formula & symmetry & case & theory & remark & result \\
\hline
Cs2SnClBr5 & I4mm & - & HSE06 & - & theoretical smallest direct gap 2.828 eV \\
Cu8InSn2 & C2/m & - & r2SCAN & - & volume 14.5 Å³ per atom \\
MnCd3S3Se & P4/mmm & - & vdW-DF2 & not the ground state & volume 22.6 Å³ per atom \\
CuFeC5N6O & I4mm & - & r2SCAN & - & lattice constant a 7.085 Å; lattice constant c 10.89 Å; density 1.697 g/cm³; mean distance to the nearest neighbour 1.250 Å; shortest distance from Fe to its first shell of neighbours 1.649 Å; longest distance from Fe to its first shell of neighbours 1.649 Å \\
Ni8Pt2FeMn5 & P-1 & under biaxial strain of -1% in the (001) plane & r2SCAN & doubtful: this method may have relaxed the cell to another structure than the given one & volume 12.2 Å³ per atom \\
TiMnCl6 & R-3 & [11-20], [0001] shear strain component = +1.12% & LDA & - & largest spin moment on one atom 4.219 μB; energy relative to the unstrained cell 0.274 meV/atom; shear stress 0.381 GPa \\
Ba3GaAlSn2 & Imm2 & - & PBEsol & - & energy of formation -0.61 eV per atom \\
Ga2Y2Se & R-3m & - & MGGAC & - & density of states within about 0.2 eV of the Fermi level 0.197 states/eV per atom \\